| Compound | Space group | Case | Functional | Remark | Result |
|---|---|---|---|---|---|
| CuF<sub>3</sub> (copper fluoride) | R-3c | biaxial ε<sub>∥</sub> = -2.4%, (10-10) plane | GGA-PBEsol | - | energy relative to the unstrained cell 4.561 meV/atom; mean in-plane stress, positive in tension -2.573 GPa |
| Na | Im-3m | -2.25% biaxial strain in the (111) plane | rVV10 | doubtful: the k-mesh, or the interpolation on it, may be too coarse | energy relative to the unstrained cell 2.324 meV/atom |
| MgCd<sub>2</sub>HgSe<sub>4</sub> (magnesium cadmium mercury selenide) | I-42m | biaxial ε<sub>∥</sub> = -1.2%, (001) plane | LDA | - | energy relative to the unstrained cell 1.100 meV/atom; mean in-plane stress, positive in tension -0.544 GPa |
| rhombohedral CdSnO<sub>3</sub> | - | biaxial ε<sub>∥</sub> = +2.4%, (10-10) plane | LDA | - | energy relative to the unstrained cell 9.538 meV/atom; mean in-plane stress, positive in tension 4.882 GPa |
| NaGeO<sub>6</sub>I | P312 | biaxial ε<sub>∥</sub> = -3%, (0001) plane | r²SCAN | - | energy relative to the unstrained cell 24.98 meV/atom; mean in-plane stress, positive in tension -11.04 GPa |
| MgHg<sub>2</sub>ZnTe<sub>4</sub> (magnesium mercury zinc telluride) | P3m1 | under +2.25% shear between [11-20] and [0001] | GGA-PBEsol | - | energy relative to the unstrained cell 0.585 meV/atom; shear stress 0.257 GPa |
| MnZn<sub>2</sub>CoSe<sub>4</sub> (manganese zinc cobalt selenide) | P-42m | under uniaxial strain of -0.75% in the [001] direction | MACE-MPA-0 (machine-learned potential) | doubtful: it relaxed to a cell whose proportions differ from the given one's by over 8% | energy relative to the unstrained cell 0.119 meV/atom; uniaxial stress, positive in tension -0.219 GPa |
| chalcopyrite MgSiAs<sub>2</sub> | I-42d | biaxial ε<sub>∥</sub> = -0.8%, (100) plane | GGA-PBEsol | - | energy relative to the unstrained cell 0.861 meV/atom; mean in-plane stress, positive in tension -0.718 GPa |
| ScAl<sub>4</sub>N<sub>5</sub> (scandium aluminum nitride) | I-4m2 | uniaxial strain ∥ [100]: -2.25%, transverse dimensions constant | GGA-PBEsol | - | energy relative to the unstrained cell 6.735 meV/atom; uniaxial stress, positive in tension -8.527 GPa |
| SrPbTeO<sub>6</sub> | P312 | under +1.5% shear between [0001] and [11-20] | MACE-MPA-0+D3(BJ) (machine-learned potential) | - | energy relative to the unstrained cell 0.363 meV/atom; shear stress 0.491 GPa |
| α-Ge<sub>3</sub>N<sub>4</sub> | - | ε<sub>biax</sub> = +3.6% in the (11-20) plane, all other strains zero | LDA | - | energy relative to the unstrained cell 40.19 meV/atom; mean in-plane stress, positive in tension 13.95 GPa |
| TiNi<sub>2</sub> intermetallic | Cmcm | uniaxial strain ∥ [010]: +2%, transverse dimensions constant | r²SCAN | - | energy relative to the unstrained cell 3.792 meV/atom; uniaxial stress, positive in tension 4.909 GPa |
| Tl2PdCl3Br | Amm2 | -1.6% uniaxial strain along [001] | GGA-PBEsol | - | energy relative to the unstrained cell 0.426 meV/atom; uniaxial stress, positive in tension -0.280 GPa |
| Cu2ZnGeS3Te | Cm | +1.5% shear strain between [001] and [010] | N12 | - | energy relative to the unstrained cell 0.527 meV/atom; shear stress 0.559 GPa |
| Hf<sub>2</sub>NbRh<sub>6</sub>Zn<sub>3</sub> intermetallic | Immm | under uniaxial strain of -1.5% in the [010] direction | MACE-MPA-0 (machine-learned potential) | - | energy relative to the unstrained cell 0.428 meV/atom; uniaxial stress, positive in tension -0.674 GPa |
| Si<sub>2</sub>CN<sub>4</sub> | Aea2 | under +2.25% shear between [001] and [100] | r²SCAN | - | energy relative to the unstrained cell 1.852 meV/atom; shear stress 2.002 GPa |
| GaAlP<sub>2</sub> (gallium aluminum phosphide) | P3m1 | under +1.2% shear between [1-100] and [0001] | GFN1-xTB (tight binding) | - | energy relative to the unstrained cell 0.301 meV/atom; shear stress 0.373 GPa |
| Hf<sub>2</sub>ZrSSe<sub>5</sub> | Cm | biaxial ε<sub>∥</sub> = -2%, (001) plane | MACE-MPA-0+D3(BJ) (machine-learned potential) | - | energy relative to the unstrained cell 8.412 meV/atom; mean in-plane stress, positive in tension -2.985 GPa |
| Rb2LiAlF6 | P-3m1 | -3% biaxial strain in the (11-20) plane | r²SCAN | - | energy relative to the unstrained cell 6.831 meV/atom; mean in-plane stress, positive in tension -2.639 GPa |
| Rb<sub>2</sub>ZrCl<sub>6</sub> (rubidium zirconium chloride) | R-3 | biaxial ε<sub>∥</sub> = +2.4%, (11-20) plane | r²SCAN+D3(BJ) | - | energy relative to the unstrained cell 3.209 meV/atom; mean in-plane stress, positive in tension 0.713 GPa |
| InGaB2N4 | I-42m | +1.6% biaxial strain in the (110) plane | PET-OMat-S (machine-learned potential) | - | energy relative to the unstrained cell 7.394 meV/atom; mean in-plane stress, positive in tension 7.711 GPa |
| Mg<sub>3</sub>BN<sub>3</sub> | P4/mmm | under uniaxial strain of +2.4% in the [001] direction | PET-OMat-S (machine-learned potential) | - | energy relative to the unstrained cell 3.916 meV/atom; uniaxial stress, positive in tension 4.837 GPa |
| Cd<sub>3</sub>Zn<sub>2</sub>Se<sub>2</sub>Te<sub>3</sub> | Imm2 | ε<sub>biax</sub> = +2% in the (010) plane, all other strains zero | LDA | - | energy relative to the unstrained cell 8.267 meV/atom; mean in-plane stress, positive in tension 2.220 GPa |
| LaTe2 | C2/m | +0.75% uniaxial strain along [100] | MACE-MPA-0 (machine-learned potential) | - | energy relative to the unstrained cell 0.106 meV/atom; uniaxial stress, positive in tension 0.119 GPa |